Relaxed structures from a DFT study of P on Zr's site in ZrN (Fm-3m)

They can include metastable forms and reference structures, such as a clean host or a free molecule. Learned potentials proposed many of the starting structures, and made any amorphous part.

A periodic cell (N64PZr63), relaxed in PBEsol:
128
Lattice="0 9.1045 9.1045 9.1045 0 9.1045 9.1045 9.1045 0" pbc="T T T"
Zr 2.319 2.322 0.014
Zr 6.857 6.862 0.009
Zr 9.092 6.861 2.243
Zr 6.859 9.096 2.245
N 2.268 2.272 2.275
N 4.554 4.558 2.272
Zr 6.835 4.571 2.268
N 6.832 6.835 2.27
N 9.11 9.114 2.345
Zr 11.354 9.096 2.297
Zr 9.092 11.359 2.296
Zr 2.269 2.272 4.535
N 6.829 4.558 4.547
N 4.555 6.833 4.547
Zr 6.834 6.839 4.535
N 9.102 6.839 4.547
Zr 11.375 6.839 4.534
N 6.836 9.106 4.546
Zr 4.547 0.011 4.554
N 4.548 2.282 4.554
Zr 4.54 4.544 4.561
Zr 0.008 4.551 4.554
N 2.278 4.552 4.554
Zr 9.115 9.117 4.609
N 11.376 9.105 4.561
N 9.101 11.38 4.561
Zr 4.567 2.273 6.834
N 6.827 2.272 6.833
Zr 9.087 2.322 6.784
Zr 2.268 4.571 6.832
N 4.548 4.551 6.823
Zr 6.832 4.555 6.828
N 9.105 4.571 6.821
Zr 11.38 4.56 6.825
N 2.268 6.831 6.833
Zr 4.552 6.835 6.83
N 6.817 6.821 6.821
Zr 9.093 6.822 6.844
N 11.387 6.821 6.819
Zr 13.673 6.838 6.833
Zr 2.318 9.091 6.783
N 4.567 9.108 6.821
Zr 6.819 9.097 6.842
N 9.091 9.095 6.848
Zr 11.365 9.098 6.84
N 13.646 9.105 6.83
Zr 4.556 11.384 6.827
N 6.817 11.391 6.819
Zr 9.093 11.37 6.842
N 11.389 11.393 6.817
N 9.101 13.649 6.83
Zr 15.911 9.096 6.851
Zr 9.092 15.913 6.852
N 9.139 2.025 9.067
N 6.831 4.548 9.103
Zr 4.547 4.551 9.095
Zr 9.117 4.556 9.09
N 11.385 4.571 9.102
N 4.544 6.835 9.103
Zr 6.818 6.823 9.115
N 9.091 6.814 9.115
Zr 11.364 6.823 9.113
N 13.66 6.839 9.104
N 2.022 9.143 9.067
Zr 4.552 9.12 9.09
N 6.81 9.095 9.115
Zr 9.111 9.114 9.096
N 11.358 9.095 9.115
Zr 13.597 9.118 9.093
N 15.861 9.114 9.096
N 4.567 11.389 9.102
Zr 6.818 11.367 9.113
N 9.091 11.362 9.115
Zr 11.366 11.369 9.112
N 13.646 11.38 9.105
Zr 15.91 11.358 9.113
Zr 9.114 13.601 9.093
N 11.376 13.649 9.105
N 6.836 13.663 9.104
N 9.11 15.865 9.096
Zr 11.355 15.914 9.113
N 9.103 4.547 11.375
Zr 6.834 4.554 11.374
Zr 11.377 4.555 11.376
Zr 4.551 6.836 11.372
N 6.817 6.82 11.39
Zr 9.09 6.822 11.387
N 11.385 6.821 11.389
Zr 13.672 6.838 11.371
N 4.544 9.107 11.375
Zr 6.82 9.094 11.388
N 9.091 9.095 11.396
Zr 11.363 9.097 11.388
N 13.66 9.106 11.371
Zr 4.552 11.382 11.374
N 6.817 11.388 11.389
Zr 9.093 11.368 11.387
N 11.387 11.391 11.389
Zr 13.673 11.378 11.37
N 15.934 11.374 11.377
N 9.102 13.664 11.371
Zr 11.373 13.676 11.372
N 13.653 13.656 11.376
N 11.371 15.938 11.377
N 11.385 9.108 13.639
N 9.105 11.389 13.639
Zr 15.939 11.377 13.638
Zr 6.832 6.837 13.656
N 9.103 6.835 13.662
Zr 11.378 6.836 13.655
N 6.831 9.107 13.663
Zr 9.117 9.12 13.654
Zr 13.643 9.115 13.667
Zr 6.831 11.381 13.655
Zr 11.381 11.383 13.651
N 13.66 11.386 13.651
Zr 9.112 13.647 13.667
N 11.382 13.663 13.651
Zr 13.646 13.651 13.664
N 15.935 13.656 13.658
N 13.653 15.938 13.658
N 11.374 11.378 15.936
N 13.66 13.663 15.928
Zr 15.94 13.676 15.936
N 15.934 15.938 15.94
N 9.139 9.143 16.185
P 9.349 9.352 17.962
Zr 13.643 13.647 18.199
